Calculated properties

| Compound | Case | Method | Shortest H–C distance between the molecule and an inhibitor (H in the molecule, C in the inhibitor) [angstrom] | Vertical distance of the precursor's Ru above the undisturbed layer's highest heavy atom [angstrom] | Bader net charge of the adsorbate [e] |
|---|---|---|---|---|---|
| bare copper(110) | tricarbonyl(trimethylenemethane)ruthenium adsorbed on a full inhibitor layer of aniline (bound by aniline → C6H6N* + ½ H2; 3.7 per nm²), in-plane cell area 1.08 nm² | r²SCAN+rVV10 | 2.67 | 1.5 | -0.04 |